[DFT (r2SCAN)] (110) tetragonal rutile vanadium dioxide surface, 6.4 Å film: mean nearest-neighbour distance = 1.804 Å, slab thickness d between the centres of the outermost atoms = 5.963 Å, shortest interatomic contact = 1.739 Å
[rMS-RPBEl] (0001) intermetallic Mg₂Sc₂Ag₃ surface [No. 166], 14.2 Å film (remark: doubtful: it includes the strain energy of another functional's geometry): surface formation energy = 0.75 J m-2
[DFT (r2SCAN)] copper cobalt tin selenide (Cu₂CoSnSe₄) [No. 121], zinc at the copper position, 1 in 8 (remark: doubtful): total spin moment per cell = 0.000 Bohr magnetons, maximum local spin moment = 2.279 Bohr magnetons
[DFT (r2SCAN)] Pb7S5Se2 [I4/mmm], neutral Pb-on-Se antisite, 28-atom cell: calculated E_LUMO − E_HOMO = 0.000 eV
[hybrid DFT (HSE06)] titanium tin telluride Ti₄SnTe₈ [No. 216], (001)-oriented surface, 5.6 Å film (remark: doubtful): IP = 5.15 eV
[rev-vdW-DF2] calcium cobalt arsenide CaCo₆As₄ [No. 187]: density of states within about 0.4 eV of the Fermi energy = 0.712 states/eV per atom
[DFT (r2SCAN)] lanthanum niobium oxide La₃NbO₇ [No. 20], strontium at the lanthanum position (6-fold site), 8.33% Sr: total spin moment per cell = 1 Bohr magnetons, maximum local spin moment = 0.125 Bohr magnetons
[hybrid DFT (HSE06)] (010) intermetallic La₃Pd₂Sn₄ surface [No. 12], 4.7 Å film: calculated VBM–CBM gap = 0.00 eV
[WC] magnesium mercury zinc telluride MgHg₂Zn₃Te₆ [No. 156], neutral vacancy on the tellurium sublattice (site 5 of 6), 48-atom cell, from the pure elements (remark: doubtful: it includes the strain energy of another functional's geometry): formation enthalpy = 2.41 eV
[HISS] (100) intermetallic IrCo₇Ni₂ surface [No. 12], 6.2 Å film (remark: doubtful: it includes the strain energy of another functional's geometry): surface formation energy = 2.13 J m-2
[hybrid DFT (HSE06)] (112̄0) delafossite copper aluminum oxide surface [No. 166], 10.0 Å film: E_vac − E_CBM = 2.30 eV
[DFT (r2SCAN)] W5Si3 [C2/c], Ag substituting for W (15-fold site), 1 in 20: density of states within about 0.4 eV of the Fermi energy = 0.516 states/eV per atom
[hybrid DFT (HSE06)] Ir2RhAl8, (001) film, about 11 Å thick (on the ordered crystal's own axes), with Pt for the outermost Al: WF = 5.09 eV
[DFT (PBEsol)] (110) intermetallic Mg₈Pt₂Bi₃ surface [No. 65], 15.3 Å film: WF = 3.47 eV
[r²SCAN+rVV10] GST124 (GeSb₂Te₄) [No. 160], sodium at the antimony position (site 2 of 2), 1 in 8: lattice constant a = 4.193 Å, lattice parameter c = 42.71 Å, average distance from the dopant site to its 6 nearest neighbors = 3.107 Å, change in cell volume per atom = -1.800 %
[hybrid DFT (HSE06)] (110) intermetallic WNi₃Zn₂ surface [No. 123], 5.6 Å film: density of states within about 0.2 eV of the Fermi energy = 0.458 states/eV per atom